DFT results

* Fe3(AsO4)2(O2)4 in P-1, #2: r2SCAN+U elastic constant (C24) 2.5 GPa, elastic constant (C25) 12.0 GPa, elastic constant (C26) 6.3 GPa, elastic constant (C34) 7.2 GPa, elastic constant (C35) 22.7 GPa, elastic constant (C36) 0.3 GPa
* CoRuAl2 in P4/mmm, #123: r2SCAN meta-GGA elastic constant (C33) 314 GPa
* Ba2Mg5Zn4 in C2/m, #12: r2SCAN meta-GGA elastic constant (C44) 13.7 GPa, elastic constant (C15) -0.1 GPa, elastic constant (C25) -0.7 GPa, elastic constant (C35) 1.9 GPa
* BaTeSe3 in P21/c, #14: r2SCAN+rVV10 elastic constant (C15) 0.9 GPa, elastic constant (C35) -0.3 GPa
* Sc2AgSn in Fm-3m, #225: r2SCAN meta-GGA (remark: elastically unstable) elastic constant (C11) 76.6 GPa, elastic constant (C12) 83.0 GPa, elastic constant (C44) 53.4 GPa
* Ti4Cu2Ga5 in P2/m, #10: r2SCAN meta-GGA elastic constant (C25) 3.5 GPa
* Y2Ir4GaSn3 in P-4m2: r2SCAN meta-GGA elastic constant (C44) 6.5 GPa
* LaCu2Ga2 in I4/mmm, #139: r2SCAN meta-GGA elastic constant (C12) 39.6 GPa, elastic constant (C44) 20.8 GPa
* SrFeRhP2 in I-4m2: r2SCAN meta-GGA elastic constant (C66) 32.0 GPa